Computed values

LiIrO2 [R-3m]
functional: BEEF-vdW
calculated band gap: 1.47 eV

Ga$_3$AlPAs$_3$ [P3m1, #156], under biaxial strain of +1% in the (0001) plane
functional: AM05
E$_{strain}$: 2.116 meV/atom
average in-plane stress (tensile positive): 1.629 GPa

In$_4$GaAsSb$_4$ [Imm2, #44]
functional: DFT (PBEsol)
heat of formation: -0.09 eV/atom

Sn$_4$SiS$_4$Se$_6$ [P3m1, #156]
functional: PET-OMAD-S+D3(BJ) (machine-learned potential)
heat of formation: -0.43 eV/atom

MgCdHg$_3$S$_5$ [R3m, #160]
functional: BEEF-vdW
average volume per atom: 26.6 Å³ per atom

CsCl-type FeV, under biaxial strain of -1% in the (001) plane
functional: HLE17
remark: doubtful
net spin moment: 0.05 μ_B/atom
experiment: unstrained FeV (CuZn type, Pm-3m): saturation moment per atom = 0.49 μB (0 K, ordered state)

K$_3$Bi$_3$TeS$_2$Se$_3$ [Cm, #8]
functional: optB86b-vdW
effective mass of electrons: 0.19 m_0

Ag$_2$Ga$_2$STe$_3$ [C2, #5], pressurized to 1.5 GPa
functional: hybrid DFT (HSE06)
min. optical phonon freq. at Γ (imag. as negative): 28.77 1/cm

BaRu$_2$AsP [I4mm, #107]
functional: hybrid DFT (HSE06)
calculated band gap: 0.00 eV

Hf$_2$ZrTiN$_4$ [P3m1, #156]
functional: vdW-DF3-opt2
heat of formation: -1.90 eV/atom

BaPdCdGa [R3m], -1% uniaxial strain along [0001]
functional: optB86b-vdW
N(E) within ~0.2 eV of E$_F$: 0.638 states/eV per atom
avg. Fermi velocity v$_F$: 4.551 10⁵ m/s

SrPd$_2$SiAs [I4mm, #107]
functional: DFT (PBEsol)
calculated band gap: 0.00 eV

HfTiCu [P4/nmm, #129]
functional: DFT (r2SCAN)
average volume per atom: 16.8 Å³ per atom

BaSrAl$_4$ [F$\bar{4}$3m, #216]
functional: r2SCAN+D3(BJ)
N(E) within ~0.2 eV of E$_F$: 0.483 states/eV per atom

InAlSn$_2$ [P4/mmm, #123]
functional: DFT (LDA)
average volume per atom: 23.7 Å³ per atom

In$_4$AsSb$_3$ [P$\bar{4}$m2, #115]
functional: DFT (r2SCAN)
bulk modulus: 46 GPa